La1 N5 Si1 Th2 in #140 was studied in r2SCAN, where its magnetic moment per atom equals 0.00 μB/atom.

Co2 Ga9 Sr1 in #191 was studied in r2SCAN, where its magnetic moment per atom equals 0.00 μB/atom.

Co2 Sc1 Ti1 in #225 was studied in r2SCAN, where its magnetic moment per atom equals 0.27 μB/atom.

F4 K1 Ni1 in #123 was studied in r2SCAN+U (remark: the magnetic order is undecided), where its magnetic moment per atom equals 0.17 μB/atom.

Within r2SCAN+rVV10, KPdSbO5 in C2/m is found to have a magnetic moment per atom of 0.00 μB/atom.

Within PBE, Co4 N1 in #221 is found to have a magnetic moment per atom of 1.27 μB/atom.

VFeSb in F-43m was studied in r2SCAN, where its magnetic moment per atom equals 0.00 μB/atom.

Within r2SCAN, O7 Rb2 Tl4 in #162 is found to have a magnetic moment per atom of 0.00 μB/atom.

Within r2SCAN, Na2 Se3 Si1 in #36 is found to have a magnetic moment per atom of 0.00 μB/atom.

Li1 Na2 Sb1 in #194 was studied in r2SCANh, where its magnetic moment per atom equals 0.00 μB/atom.

Co1 Ga1 Ru1 Ti1 in #216 was studied in r2SCAN, where its magnetic moment per atom equals 0.00 μB/atom.

Within r2SCAN, K2 Li1 O6 Os1 in #44 is found to have a magnetic moment per atom of 0.00 μB/atom.